Simulation summary

RPBE on r2SCAN geometries run on HfN (Fm-3m), dissolved Al, rich limits set by the pure elements or spontaneous vacancies, ignoring other compounds (remark: the same calculation in r2SCAN missed its lab check) finished: equilibrium E_a for Hf-vacancy-assisted diffusion from the ground-state site, Hf-rich = 4.45 eV, equilibrium E_a for N-vacancy-assisted diffusion from the ground-state site, Hf-rich = 5.69 eV, equilibrium E_a for Hf-vacancy-assisted diffusion from the ground-state site, N-rich = 3.68 eV, equilibrium E_a for N-vacancy-assisted diffusion from the ground-state site, N-rich = 7.98 eV